DFT results

Task: estimate the r2SCAN result for Eu<sub>2</sub>BiAs (P6<sub>3</sub>/mmc).
Answer: total magnetic moment per atom 0.00 μB per atom

Q: What does PBE0 give for CaLa<sub>6</sub>Zr<sub>6</sub>F<sub>44</sub> (R3)?
A: The total magnetic moment per atom is 0.00 μB per atom.

Task: estimate the r2SCAN+U+rVV10 result for manganese dibromide (P4<sub>2</sub>/nmc).
Answer: total magnetic moment per atom 0.00 μB per atom

Q: What does r2SCAN give for Zr<sub>5</sub>AuSb<sub>3</sub> (P6<sub>3</sub>/mcm)?
A: The total magnetic moment per atom is 0.00 μB per atom.

Task: estimate the r2SCAN result for CsCoFeO<sub>4</sub> (P6<sub>3</sub>).
Answer: total magnetic moment per atom 0.00 μB per atom

Task: estimate the r2SCAN+U result for CsVBr<sub>3</sub> (P6<sub>3</sub>/mmc).
Answer: total magnetic moment per atom 0.00 μB per atom

Q: What does r2SCAN give for BaPdP (P6<sub>3</sub>/mmc)?
A: The total magnetic moment per atom is 0.00 μB per atom.

Q: What does r2SCAN+rVV10 give for tantalum tetrabromide (C2/m)?
A: The total magnetic moment per atom is 0.00 μB per atom.

Task: estimate the r2SCAN result for sodium fluoborate (Pmn2<sub>1</sub>).
Answer: total magnetic moment per atom 0.00 μB per atom

Q: What does r2SCAN give for Sr<sub>2</sub>Fe<sub>2</sub>O<sub>5</sub> (Pmmm)?
A: The total magnetic moment per atom is 0.00 μB per atom.

Q: What does r2SCAN+U give for manganese(II) carbonate (P2/c)?
A: The total magnetic moment per atom is 0.00 μB per atom.

Task: estimate the r2SCAN result for Be<sub>2</sub>SbF<sub>7</sub> (C2/m).
Answer: total magnetic moment per atom 0.00 μB per atom

Q: What does r2SCAN+rVV10 give for SrTi<sub>2</sub>N<sub>2</sub>Br<sub>4</sub> (P2<sub>1</sub>/m)?
A: The total magnetic moment per atom is 0.00 μB per atom.

Task: estimate the r2SCAN result for SrFe<sub>2</sub>OS<sub>2</sub> (Pmmn).
Answer: total magnetic moment per atom 0.00 μB per atom

Task: estimate the r2SCAN+rVV10 result for BaCaSn (Pnma).
Answer: total magnetic moment per atom 0.00 μB per atom

Q: What does r2SCAN give for AgFeSe<sub>2</sub> (Pmc2<sub>1</sub>)?
A: The total magnetic moment per atom is 0.00 μB per atom.

Task: estimate the r2SCAN+U result for SnMoF<sub>6</sub> (R-3) (remark: the magnetic order is undecided).
Answer: total magnetic moment per atom 0.25 μB per atom

Task: estimate the r2SCAN result for Co<sub>7</sub>Pd (P4/mmm).
Answer: total magnetic moment per atom 1.74 μB per atom

Task: estimate the r2SCAN result for Sr<sub>2</sub>Fe<sub>3</sub>As<sub>4</sub> (Ibam).
Answer: total magnetic moment per atom 0.26 μB per atom

Q: What does r2SCAN+rVV10 give for SbO<sub>2</sub>F (Pnnm)?
A: The total magnetic moment per atom is 0.00 μB per atom.

Task: estimate the PBE result for ZrIrSn (P-62m).
Answer: total magnetic moment per atom 0.00 μB per atom

Q: What does PBE give for calcium nitride hydride (Fd-3m)?
A: The total magnetic moment per atom is 0.00 μB per atom.

Task: estimate the PBE result for iron triantimonide (R-3c).
Answer: total magnetic moment per atom 0.26 μB per atom

Task: estimate the r2SCAN+U result for NiVReO<sub>7</sub> (R3) (remark: the magnetic order is undecided).
Answer: total magnetic moment per atom 0.20 μB per atom

Q: What does PBE give for magnesium hydroxyphosphate (P-1)?
A: The total magnetic moment per atom is 0.00 μB per atom.

Q: What does r2SCAN give for PaON (F-43m)?
A: The total magnetic moment per atom is 0.00 μB per atom.

Task: estimate the r2SCAN result for Pd<sub>4</sub>SnSb<sub>12</sub> (Im-3).
Answer: total magnetic moment per atom 0.00 μB per atom

Q: What does r2SCAN+U+rVV10 give for Rb2MnF5 (Cmc21) (remark: the magnetic order is undecided)?
A: The total magnetic moment per atom is 0.50 μB per atom.

Q: What does r2SCAN+rVV10 give for RbMn<sub>2</sub>AsS (Cmcm)?
A: The total magnetic moment per atom is 0.00 μB per atom.

Task: estimate the r2SCAN+U result for FeCrSeO<sub>6</sub> (P312).
Answer: total magnetic moment per atom 0.22 μB per atom

Task: estimate the HSE06 result for iron(III) antimonate (I4<sub>1</sub>md).
Answer: total magnetic moment per atom 0.00 μB per atom

Task: estimate the PBE result for MgV<sub>2</sub>F<sub>6</sub> (P2).
Answer: total magnetic moment per atom 0.33 μB per atom